2H-aluminum phosphide by HSE06@PBE → theoretical energy band gap 2.68 eV; vs experimental value: AlP (phase not stated): band gap = 2.45 eV (approximate)